r²SCAN+rVV10 predicts that orthorhombic Bi6 Cl5 Li1 S19 Zr6 [Pmn21, orthorhombic] (without spin polarization) has a density of 4.73 g/cm³ and a cohesive energy of 4.44 eV/atom.